Computed values

orthorhombic MoN [#62], vacancy-assisted vanadium migration, Mo-site substitution plus Mo vacancy, b < c < a cell convention | optB86b-vdW on r2SCAN geometries | m_V, lowest-energy state 0.09 μ_B
Ti2AlN [P63/mmc], V migration by the vacancy mechanism, on Al's site, paired with a vacancy of Al | RPBE on r2SCAN geometries | μ(V) at the transition state 1.44 μ_B
hexagonal B$_2$Ta [#191], one added atom of vanadium, occupying a B site after displacing its B atom | r²SCAN | local magnetic moment on V 0 μ_B | defect relaxation volume 22.5 Å3 | nearest V–B separation 1.97 Å
amorphous Cu$_{50}$Zr$_{50}$ with one Cu atom replaced by V, mean of the per-site values | r²SCAN (remark: a learned potential made the glass) | magnetic moment of V 1.80 μ_B | d$_{NN}$ of V 2.56 Å
hexagonal AlCTa$_2$ [#194], vacancy-assisted vanadium migration, substitutional on the Al site, paired with V_Al | optB86b-vdW on r2SCAN geometries | m_V, lowest-energy state 0 μ_B